Calculations on ordered Cd0.25Hg0.75S0.125Se0.125Te0.75 [Pm] with MACE-MPA-0+D3(BJ) (machine-learned potential) yield a largest normal-mode wavenumber at the simulation cell's Brillouin-zone center of 240.2 cm⁻¹ and an alloy formation enthalpy from the Pmm2 parent compounds Cd8SSeTe6 and Hg8SSeTe6 of 1.113 meV atom⁻¹.

Calculations on ordered KAu4Sn0.5Ge1.5 [Fmm2] with PET-OMAD-S (machine-learned potential) yield a largest normal-mode wavenumber at the simulation cell's Brillouin-zone center of 181.3 cm⁻¹.